Calculated properties

[HSE] LaAg2Al2 (P4/nmm), (100) surface, 8.8 Å film (remark: doubtful: it includes the strain energy of another functional's geometry): surface energy = 1.1 J/m²
[MACE-MPA-0 (machine-learned potential)] Sc3PdGe3(001) (C2/m, monoclinic), 12.3 Å thick: surface energy = 1.2 J/m²
[r²SCAN] SnGeBi2Se5(010) (Cm, monoclinic), 11.6 Å thick: surface energy = 0.1 J/m²
[r²SCAN] MgHf2Pt4Zn(10-10) (R-3m, rhombohedral), 3.9 Å thick: surface energy = 1.7 J/m²
[HSE] TiGe(001) (Cmcm, orthorhombic), 16.5 Å thick (remark: doubtful: it includes the strain energy of another functional's geometry): surface energy = 1.5 J/m²
[GGA-PBEsol] LiNbWO6 (P-421m), (100) surface, 7.0 Å film: surface energy = 0.9 J/m²
[GGA-PBEsol] Nb4VC5(110) (C2/m, monoclinic), 8.8 Å thick: surface energy = 3.4 J/m²
[BEEF-vdW] TiTa2W2Mo4(100) (C2/m, monoclinic), 19.2 Å thick (remark: doubtful: it includes the strain energy of another functional's geometry): surface energy = 3.2 J/m²
[MACE-MPA-0 (machine-learned potential)] SrIn5(100) (Cmmm, orthorhombic), 7.0 Å thick: surface energy = 0.4 J/m²
[SG4] Cu2HgGeS2Te2 (Fmm2), (110) surface, 8.7 Å film (remark: doubtful: it includes the strain energy of another functional's geometry): surface energy = 0.4 J/m²
[r²SCAN] Ti5Ru3(110) (P4/mmm, tetragonal), 6.5 Å thick: surface energy = 2.4 J/m²
[MACE-MPA-0 (machine-learned potential)] AcTlSe2(10-10) (R-3m, rhombohedral), 13.0 Å thick: surface energy = 0.6 J/m²
[DFT-LDA] MnRu2As(110) (Fm-3m, cubic), 4.2 Å thick (remark: doubtful: it includes the strain energy of another functional's geometry): surface energy = 2.0 J/m²
[TM] PdAgZn2 (Fm-3m), (110) surface, 10.8 Å film (remark: doubtful: it includes the strain energy of another functional's geometry): surface energy = 1.5 J/m²
[r²SCAN] NbCoP (Pnma), (010) surface, 7.1 Å film: surface energy = 2.7 J/m²
[r²SCAN] Cu2ZnSiS3Te(010) (Cm, monoclinic), 11.3 Å thick: surface energy = 0.5 J/m²
[HSE] ScFe4As2 (P42/mnm), (001) surface, 9.3 Å film (remark: doubtful: it includes the strain energy of another functional's geometry): surface energy = 1.0 J/m²
[HSE] Sr2Ti2AsSbOF2 (I4mm), (100) surface, 8.1 Å film (remark: doubtful: it includes the strain energy of another functional's geometry): surface energy = 0.9 J/m²
[r2SCAN+D3(BJ)+SOC] CdHg2S3(010) (Cc, monoclinic), 6.2 Å thick (remark: doubtful: it includes the strain energy of another functional's geometry): surface energy = 0.5 J/m²
[r²SCAN] KScS2(11-20) (R-3m, rhombohedral), 9.5 Å thick: surface energy = 0.7 J/m²
[GGA-PBEsol] MgCu2 (P63/mmc), (10-10) surface, 8.5 Å film: surface energy = 1.4 J/m²
[PET-OMat-S (machine-learned potential)] Ru2Co (P-6m2), (11-20) surface, 4.0 Å film: surface energy = 2.9 J/m²
[MACE-MPA-0 (machine-learned potential)] Nb4CrN5(001) (I4/m, tetragonal), 4.3 Å thick: surface energy = 1.3 J/m²
[r²SCAN] Y2LuScO6 (P-6m2), (11-20) surface, 7.2 Å film: surface energy = 1.4 J/m²
[HSE] MgPtPd4(010) (Cmmm, orthorhombic), 17.4 Å thick (remark: doubtful: it includes the strain energy of another functional's geometry): surface energy = 1.4 J/m²
[r²SCAN] Ca2MnN3(001) (P-1, triclinic), 17.3 Å thick (remark: doubtful): surface energy = 1.1 J/m²
[r2SCAN+rVV10] BaMnAs2O8(110) (C2/m, monoclinic), 8.9 Å thick (remark: not the ground state): surface energy = 1.1 J/m²
[TM] WMo(111) (Fd-3m, cubic), 14.5 Å thick (remark: doubtful: it includes the strain energy of another functional's geometry): surface energy = 4.1 J/m²
[PET-OMat-S (machine-learned potential)] CaPdCd(001) (Pnma, orthorhombic), 8.4 Å thick: surface energy = 0.8 J/m²
[MACE-MPA-0 (machine-learned potential)] ZrCoGe(010) (Pnma, orthorhombic), 7.8 Å thick: surface energy = 2.1 J/m²
[vdW-DF3-opt2] Hf2Ti4In2C(101) (I4/mmm, tetragonal), 9.8 Å thick (remark: doubtful: it includes the strain energy of another functional's geometry): surface energy = 1.8 J/m²
[GGA-PBEsol] PdTl2Br2Cl4(100) (I4/mmm, tetragonal), 13.9 Å thick: surface energy = 0.1 J/m²